| formula | case | functional | result |
|---|---|---|---|
| the reaction Hf(NH)Cl2* → HfCl2* + NH* on Hf/N-terminated HfN(100) | - | harmonic transition-state theory on RPBE//rev-vdW-DF2 | log10 k_fwd (s⁻¹) at 200 °C -8.1; log10 k_fwd (s⁻¹) at 300 °C -4.3; log10 k_fwd (s⁻¹) at 400 °C -1.7; log10(k_rev/s⁻¹) at 300 °C, per site at unit coverages 5.9 |
| aqueous [TaO(C9H6NO)(OH)3]⁻ ion | distorted octahedral, singlet, ligand bound by 1 phenolic O and 1 ring N; ligand, in any protonation state: 8-hydroxyquinolinate | ωB97M-V/SMD//B3LYP-D4 with no outer waters | Ta charge in Knizia's intrinsic atomic orbital scheme 1.85 e; intrinsic atomic orbital charge on the 8-hydroxyquinolinate ligand -0.47 e; mean partial charge per coordinated hydroxide in the intrinsic atomic orbital basis -0.51 e; IAO charge on the oxo ligand -0.87 e; IAO partial charge of the most positively charged hydrogen atom 0.392 e |